DFT results

Task: estimate the r2SCAN result for LiMgZr [P4/nmm, no. 129].
Answer: crystal density 3.11 g/cm^3, energy relative to competing phases 17 meV per atom, cohesive energy of the solid 3.01 eV atom⁻¹ and Fermi-level density of states 0.52 per eV per atom

Q: What does r2SCAN give for the (221) surface of L12 MgAg3 [Pm-3m]?
A: The specific surface energy is 1.03 J/m^2.

Task: estimate the r2SCAN result for a (110)-oriented surface of Th3Ni3Sn4 [I-43d, no. 220] (remark: on (110), S next to Th, H to Ni and Th).
Answer: DFT-r2SCAN reaction barrier for H2S dissociation from the adsorbed molecular precursor 0.24 eV and H2S dissociation TS energy (r2SCAN) -0.575 eV

Q: What does G₀W₀@r2SCAN, before the exciton give for In2(CN2)3 [R-3c, no. 167]?
A: The calculated Eg (G0W0, no excitonic correction) is 4.26 eV.

Q: What does r2SCAN give for BaBiHf7O16 [P1, no. 1]?
A: The crystal density is 9.54 g/cm^3, the energy relative to competing phases is 101 meV per atom and the cohesive energy of the solid is 7.23 eV atom⁻¹.

Q: What does r2SCAN give for Ag5Au2Al [Pbam]?
A: The volume per atom is 17.0 A^3/atom.

Q: What does the study of doping limits (r2SCAN+rVV10, against HSE06's band edges) give for Na2SnSe3 [P21/c]?
A: The n-type doping limit (E_CBM − EF) is 0.39 eV.

Task: estimate the r2SCAN result for NaLiS [P4/nmm] (no spin).
Answer: calculated direct gap Eg^dir 3.88 eV

Task: estimate the HSE06+D3 result for ZnAlON [Pmc21, no. 26].
Answer: volume per atom 10.8 A^3/atom

Q: What does r2SCAN give for a (001)-oriented surface of Mn5SiB2 [I4/mcm, no. 140]?
A: The E_vac − EF is 4.60 eV.

Q: What does the study of a defect (r2SCAN+rVV10, against HSE06's band edges) give for Zn replacing Ga in luzonite-type In0.75Ga0.25As [P-43m, no. 215]?
A: The energy of formation of the defect with the Fermi energy at the gap centre, in the growth limit that favours it is 0.13 eV.

Q: What does r2SCAN give for ZnAlSbTe [R3m, no. 160]?
A: The calculated direct gap Eg^dir is 1.62 eV.